First-principles data

At the transition-state theory on HSE06-D3(BJ)//r2SCAN+rVV10 level, the reaction O-H* + HfCp2Cl2 → O-Hf(C5H5)2Cl* + HCl (HfCp2Cl2 = dichlorobis(cyclopentadienyl)hafnium) at a full inhibitor layer of bis(dimethylamino)dimethylsilane (bound by SiMe2(NMe2)2 + H* → SiC4H12N* + C2H7N; 2.1 per nm²) on amorphous SiO₂ with 4.1×10¹⁴ OH/cm² (1.45 nm² periodic slab, gas held at 10 Pa) (remark: not checked against measurements; an unconfirmed saddle; one patch of a glass that a learned potential made; the slab has a lower form; with estimated vibrations) shows an Arrhenius activation energy for reaction from the adsorbed state (250 °C) of 1.82 eV, a base-10 logarithm of the unimolecular rate constant from the adsorbed state in s⁻¹ at 250 °C of -6.9, a log10(k_−1/s⁻¹) for the reverse step at 250 °C of 11.3 and a log10 of the reaction probability per surface collision at 250 °C of -16.4.